Computed values

With r²SCAN+rVV10, we obtain for Mo2AsTe4 (R-3m, #166) a volume of 25.6 Å³ per atom. With r²SCAN+U, we obtain for TiGeO4 (Cmmm) a volume of 9.9 Å³ per atom. Calculations on ReOsGaAl2Si (C2, #5) with HSEsol yield a volume of 13.4 Å³ per atom. Calculations on Sc4HfN5 (I4/m) with DFT-PBEsol yield a volume of 11.2 Å³ per atom.